First-principles data

Compound & Case & Method & Remark & Result \\
\hline
Al- and Ta-codoped o-HfO$_{2}$ (Pca2₁), Al at 3.12% and Ta at 3.12% of the cation sublattice & stress-free, one quasi-random Hf30AlTaO64 cell, uniform polarization reversal with the polar and spacer layers swapping roles & PBEsol & not checked against measurements & switching barrier 65.5 meV per formula unit; energy of the reversed state relative to the start, with the dopants left in place -1.7 meV per formula unit; spontaneous polarization (half the charge switched along c) 52.2 μC/cm² \\
wurtzite AlN with 33.3% Sc on the cation sublattice & (0001) film at +3% biaxial strain, one quasi-random Al32Sc16N48 cell, lowest unconstrained path found for polarization reversal in 48 formula units & r2SCAN+rVV10 & not checked against measurements & switching barrier 39.9 meV per formula unit \\
polar orthorhombic (Pca21) HfO2 with Mn on 6.25% of the cation sites and compensating vacancies on 3.12% of the O sites & stress-free, one quasi-random Hf30Mn2O62 cell, uniform polarization reversal with the polar and spacer layers swapping roles & PBEsol & not checked against measurements & switching barrier 70.0 meV per formula unit; energy of the reversed state relative to the start, with the dopants left in place 38.6 meV per formula unit; spontaneous polarization (half the charge switched along c) 49.0 μC/cm² \\
polar orthorhombic (Pca21) HfO2 with Sr on 6.25% of the cation sites and compensating vacancies on 3.12% of the O sites & stress-free, one quasi-random Hf30Sr2O62 cell, uniform polarization reversal with oxygen crossing the cation planes, through Pbcm & LDA & not checked against measurements & switching barrier 142.0 meV per formula unit; energy of the reversed state relative to the start, with the dopants left in place -0.1 meV per formula unit; spontaneous polarization (half the charge switched along c) 63.0 μC/cm² \\
polar orthorhombic (Pca21) HfO2 with Sr on 3.12% of the cation sites and compensating vacancies on 1.56% of the O sites & stress-free, one quasi-random Hf31SrO63 cell, uniform polarization reversal with the polar and spacer layers swapping roles & r2SCAN & not checked against measurements; another path to the same state is lower & switching barrier 72.9 meV per formula unit \\
wurtzite AlN with 16.7% Sc on the cation sublattice & stress-free, one quasi-random Al40Sc8N48 cell, uniform polarization reversal through the layered hexagonal structure & PBEsol & not checked against measurements & switching barrier 116.0 meV per formula unit; energy of the reversed state relative to the start, with the dopants left in place 0.9 meV per formula unit \\
wurtzite Ga$_{0.75}$Sc$_{0.25}$N with 4.17% Lu on the cation sublattice & stress-free, one quasi-random Ga34Sc12Lu2N48 cell, lowest unconstrained path found for polarization reversal in 48 formula units & HSE06 on r2SCAN+rVV10 geometries & not checked against measurements & switching barrier 80.4 meV per formula unit \\
polar Pca2₁ phase of HfO$_{2}$ with 25 cat.% Ti & stress-free, one quasi-random Hf24Ti8O64 cell, uniform polarization reversal with the polar and spacer layers swapping roles & r2SCAN+rVV10 & not checked against measurements & switching barrier 17.9 meV per formula unit; energy of the reversed state relative to the start, with the dopants left in place -11.2 meV per formula unit; spontaneous polarization (half the charge switched along c) 46.4 μC/cm² \\
wurtzite ZnO with 16.7% Mg on the cation sublattice & stress-free, one quasi-random Zn40Mg8O48 cell, uniform polarization reversal through the layered hexagonal structure & r2SCAN+rVV10 & not checked against measurements & switching barrier 77.3 meV per formula unit; energy of the reversed state relative to the start, with the dopants left in place -0.1 meV per formula unit \\
Pca2₁ HfO$_{2}$ with 9.38% Ba on cation sites, compensated by vacancies on 4.69% of O sites & stress-free, one quasi-random Hf29Ba3O61 cell, uniform polarization reversal with the polar and spacer layers swapping roles & r2SCAN+rVV10 & not checked against measurements; a more distorted form of the stress-free polar phase is lower; includes an atom's hop to another site; another path to the same state is lower & switching barrier 71.8 meV per formula unit \\
Pca2₁ ZrO$_{2}$ with 6.25% Al on cation sites, compensated by vacancies on 1.56% of O sites & (001) film at -1% biaxial strain, one quasi-random Zr30Al2O63 cell, uniform polarization reversal through the tetragonal structure & r2SCAN & not checked against measurements & switching barrier 43.4 meV per formula unit; energy of the reversed state relative to the start, with the dopants left in place 40.2 meV per formula unit; spontaneous polarization (half the charge switched along c) 43.4 μC/cm² \\
orthorhombic Pca2₁ ZrO$_{2}$ & (001) film at -1% biaxial strain, uniform polarization reversal through the tetragonal structure & PBEsol & not checked against measurements & switching barrier 43.4 meV per formula unit; spontaneous polarization (half the charge switched along c) 57.8 μC/cm² \\
wurtzite Al$_{0.75}$Sc$_{0.25}$N with 8.33% B on the cation sublattice & (0001) film at -1% biaxial strain, one quasi-random Al32Sc12B4N48 cell, uniform polarization reversal through the layered hexagonal structure & LDA & not checked against measurements & switching barrier 220.4 meV per formula unit; energy of the reversed state relative to the start, with the dopants left in place 5.6 meV per formula unit \\
wurtzite Al0.67Sc0.33N with B on 8.33% of the cation sites & (0001) film at 0% biaxial strain, one quasi-random Al28Sc16B4N48 cell, uniform polarization reversal through the layered hexagonal structure & LDA & not checked against measurements & switching barrier 156.2 meV per formula unit; energy of the reversed state relative to the start, with the dopants left in place 19.7 meV per formula unit \\
polar Pca2₁ phase of Hf$_{0.25}$Zr$_{0.75}$O$_{2}$ with 3.12 cat.% Ce & stress-free, one quasi-random Zr24Hf7CeO64 cell, lowest unconstrained path found for polarization reversal in 32 formula units & r2SCAN+rVV10 & not checked against measurements; its saddle is one of uniform reversal & switching barrier 43.3 meV per formula unit \\
wurtzite AlN with 8.33% Gd on the cation sublattice & stress-free, one quasi-random Al44Gd4N48 cell, uniform polarization reversal through the layered hexagonal structure & HSE06 on r2SCAN+rVV10 geometries & not checked against measurements & switching barrier 230.8 meV per formula unit \\
Sc- and Ta-codoped o-HfO$_{2}$ (Pca2₁), Sc at 12.5% and Ta at 12.5% of the cation sublattice & stress-free, one quasi-random Hf24Sc4Ta4O64 cell, uniform polarization reversal with oxygen crossing the cation planes, through Pbcm & PBEsol & not checked against measurements & switching barrier 156.0 meV per formula unit; energy of the reversed state relative to the start, with the dopants left in place 0.8 meV per formula unit; spontaneous polarization (half the charge switched along c) 68.1 μC/cm² \\
wurtzite AlN with 25% Sc on the cation sublattice & (0001) film at 0% biaxial strain, one quasi-random Al36Sc12N48 cell, uniform polarization reversal through the layered hexagonal structure & PBEsol & not checked against measurements & switching barrier 240.2 meV per formula unit; energy of the reversed state relative to the start, with the dopants left in place 3.4 meV per formula unit \\
orthorhombic Pca2_1 HfO$_{2}$:Al (6.25% of cation sites) with compensating vacancies on 1.56% and additional uncompensated vacancies on 1.56% of the O sites & stress-free, one quasi-random Hf30Al2O62 cell, lowest unconstrained path found for polarization reversal in 32 formula units & r2SCAN+rVV10 & not checked against measurements; the saddle is unconfirmed; a path that begins at a vacancy wasn't tried & switching barrier 62.4 meV per formula unit \\
wurtzite GaN with In on 25% of the cation sites & stress-free, one quasi-random Ga36In12N48 cell, uniform polarization reversal through the layered hexagonal structure & HSE06 on r2SCAN+rVV10 geometries & not checked against measurements & switching barrier 445.7 meV per formula unit \\
orthorhombic Pca2_1 Hf$_{0.5}$Zr$_{0.5}$O$_{2}$:Al (6.25% of cation sites) with compensating vacancies on 1.56% and additional uncompensated vacancies on 1.56% of the O sites & stress-free, one quasi-random Hf15Zr15Al2O62 cell, lowest unconstrained path found for polarization reversal in 32 formula units & LDA & not checked against measurements; the saddle is unconfirmed; a path that begins at a vacancy wasn't tried & switching barrier 59.3 meV per formula unit \\
orthorhombic Pca2₁ HfO$_{2}$ & (001) film at -2% biaxial strain, uniform polarization reversal with the polar and spacer layers swapping roles & RPA@r2SCAN on r2SCAN+rVV10 geometries & not checked against measurements & switching barrier 85.5 meV per formula unit \\
polar orthorhombic (Pca21) HfO2 with Si on 6.25% of the cation sites & (001) film at -2% biaxial strain, one quasi-random Hf30Si2O64 cell, lowest unconstrained path found for polarization reversal in 32 formula units & HSE06 on r2SCAN+rVV10 geometries & not checked against measurements; the saddle is unconfirmed & switching barrier 10.8 meV per formula unit \\
La- and W-codoped o-HfO$_{2}$ (Pca2₁), La at 12.5% and W at 6.25% of the cation sublattice & stress-free, one quasi-random Hf26La4W2O64 cell, uniform polarization reversal with the polar and spacer layers swapping roles & HSE06 on r2SCAN+rVV10 geometries & not checked against measurements; may be too low, as this method's own top may lie elsewhere; another path to the same state is lower & switching barrier 24.1 meV per formula unit \\